formula; system; functional; remark; result
clean (111) facet of Cu; reaction MoO2(acac)2 → MoO(acac)2* + O* (MoO2(acac)2 = bis(acetylacetonato)dioxomolybdenum), 1.48 nm² supercell, gas pressure 10 Pa; transition-state theory on rev-vdW-DF2//r2SCAN+rVV10; "this method missed its lab check on sticking probabilities; the path was followed in a higher electronic state; with estimated vibrations"; log k (base 10, k in s⁻¹) for the surface reaction from the adsorbed state at 250 °C -2.3
TiN(100) (clean surface); "reaction Mo(CO)6 → Mo(CO)5* + CO* at a full inhibitor layer of ethanol (bound by EtOH → C2H5O* + ½ H2; 6.7 per nm²), 1.78 nm² supercell, gas pressure 10 Pa"; transition-state theory on r2SCAN+rVV10; "not checked against measurements; from a constrained structure, not a true saddle; with estimated vibrations"; log10 kr (reverse reaction, kr in s⁻¹) at 250 °C 3.2
clean (0001) facet of Ru; "reaction Ru(acac)3 → Ru(acac)2* + acac* (Ru(acac)3 = tris(acetylacetonato)ruthenium) at a full inhibitor layer of (dimethylamino)trimethylsilane (bound by SiMe3(NMe2) → SiC5H14N* + ½ H2; 1.9 per nm²), less one molecule per cell,, surface cell area 1.57 nm²"; rev-vdW-DF2//r2SCAN+rVV10; not checked against measurements; "transition-state energy relative to the separated reactants -0.29 eV; activation barrier relative to the adsorbed state 0.45 eV; change in transition-state energy on inhibition, inhibited minus uninhibited, most favourable site on each surface 2.83 eV; ΔE_rxn (separated reactants → adsorbed products) -1.66 eV"
amorphous SiO2 surface bearing 4.1 OH groups per nm²; "reaction O-[C10H23Si]* + Hf(NMe2)4 → O-Hf(NMe2)3* + [C10H23Si]NMe2 (Hf(NMe2)4 = tetrakis(dimethylamido)hafnium) at a full inhibitor layer of (dimethylamino)dimethyl(octyl)silane (bound by SiMe2(nOct)(NMe2) + H* → SiC10H23* + C2H7N; 2.8 per nm²), less one molecule per cell,, 1.45 nm² supercell, gas pressure 10 Pa"; transition-state theory on r2SCAN+rVV10; "not checked against measurements; a higher saddle may lie on the way; an unconfirmed saddle; one patch of a glass that a learned potential made; the reference layer relaxed to a lower form; the slab has a lower form; with estimated vibrations"; "log10 of the forward prefactor in s⁻¹ at 250 °C, with the adsorbed state as the initial state 8.9; log k (base 10, k in s⁻¹) for the surface reaction from the adsorbed state at 250 °C -14.5"
amorphous HfO2 surface bearing 6.7 OH groups per nm²; "reaction HfCl4 → HfCl3* + Cl* at a full inhibitor layer of benzoic acid (bound by PhCOOH + OH* → C7H5O2* + H2O; 5.0 per nm²), surface cell area 1.19 nm²"; rev-vdW-DF2//r2SCAN+rVV10; "not checked against measurements; one patch of a glass that a learned potential made"; ΔE_rxn (separated reactants → adsorbed products) 2.39 eV
clean (110) facet of W; "reaction [C4H9S]* + Mo(PhEt)2 → [C4H9S]Mo(PhEt)* + PhEt (Mo(PhEt)2 = bis(ethylbenzene)molybdenum) at a full inhibitor layer of butanethiol (bound by BuSH → C4H9S* + ½ H2; 6.1 per nm²), surface cell area 1.48 nm²"; optB88-vdW//r2SCAN+rVV10; "not checked against measurements; a structure isn't fully relaxed; from a constrained structure, not a true saddle; its electronic state is in doubt"; transition-state energy relative to the separated reactants 9.19 eV